First-principles data

When H2 adsorbed on a full inhibitor layer of 3-hexyne (bound by hexyne + H* → C6H11*; 2.7 per nm²) on a-MoO3 surface (4.1 OH nm⁻²) representing the native oxide of molybdenum (1.46 nm² cell) is calculated with HSE06-D3(BJ)//r2SCAN+rVV10 (remark: r2SCAN+rVV10 missed its lab check on layers' densities and losses; one patch of a glass that a learned potential made), the ΔE_ads for the molecularly adsorbed state (negative = stable) is -0.12 eV. When Mo(CO)6 adsorbed on a full inhibitor layer of octylphosphonic acid (bound by OctPO3H2 + NH2* → PC8H18O3* + NH3; 4.3 per nm²), less one molecule per cell, on amorphous Si3N4 with 4.3×10¹⁴ cm⁻² NH2 and 4.3×10¹⁴ cm⁻² NH (1.16 nm² cell) is calculated with HSE06-D3(BJ)//r2SCAN+rVV10 (remark: not checked against measurements; one patch of a glass that a learned potential made; the reference layer relaxed to a lower form; the slab has a lower form), the ΔE_ads for the molecularly adsorbed state (negative = stable) is -0.53 eV. When Si(NCO)4 adsorbed on a full inhibitor layer of butanethiol (bound by BuSH → C4H9S* + ½ H2; 6.1 per nm²) on bare Cu(111) (1.48 nm² cell) is calculated with r2SCAN+rVV10 (remark: not checked against measurements), the ΔE_ads for the molecularly adsorbed state (negative = stable) is -0.41 eV. We ran r2SCAN+rVV10 on MoOF4 adsorbed on a full inhibitor layer of acetic acid (bound by AcOH + OH* → C2H3O2* + H2O; 5.4 per nm²) on amorphous Al2O3 with 7.2 OH per nm² (1.11 nm² cell) (remark: not checked against measurements; one patch of a glass that a learned potential made; the reference layer relaxed to a lower form; the slab has a lower form) and found that its ΔE_ads for the molecularly adsorbed state (negative = stable) is -1.20 eV. We ran r2SCAN+rVV10 on MoOCl4 adsorbed on H-terminated Si(110) (one H per top-layer Si atom) (1.25 nm² cell) (remark: not checked against measurements; an electron probably moves on adsorption) and found that its ΔE_ads for the molecularly adsorbed state (negative = stable) is -0.63 eV. We ran r2SCAN+rVV10 on MoCl5 adsorbed on a full inhibitor layer of butanethiol (bound by BuSH → C4H9S* + H*; 4.4 per nm²) on bare (010) surface plane of NiSi (Pnma indexing, shortest cell edge along b) (1.13 nm² cell) (remark: not checked against measurements; the adsorbed precursor is ionized, so this holds only at about one per cell; the slab has a lower form) and found that its ΔE_ads for the molecularly adsorbed state (negative = stable) is -1.66 eV. When H2 adsorbed on amorphous HfO2 with 6.7 OH per nm², carrying the product of O-H* + MoO2Br2 → O-MoO2Br* + HBr (1.19 nm² cell) is calculated with HSE06-D3(BJ)//r2SCAN+rVV10 (remark: not checked against measurements; one patch of a glass that a learned potential made), the ΔE_ads for the molecularly adsorbed state (negative = stable) is -0.15 eV. When H2O adsorbed on a full inhibitor layer of acetylacetone (enol) (bound by Hacac → C5H7O2* + ½ H2; 2.7 per nm²) on clean Co(0001) (1.47 nm² cell) is calculated with optB88-vdW//r2SCAN+rVV10 (remark: r2SCAN+rVV10 missed its lab check on layers' densities and losses), the ΔE_ads for the molecularly adsorbed state (negative = stable) is -0.35 eV.